First-principles data

* RbAuSe in Cmcm: HSE06 ΔE_f -0.83 eV/atom